Calculated properties

r²SCAN gives Ge1 Ir1 Zn1 [P4/nmm, No. 129] an average QTAIM atomic volume of Ir of 18.4 Å³, an average QTAIM atomic volume of Zn of 13.0 Å³ and an average QTAIM atomic volume of Ge of 16.2 Å³.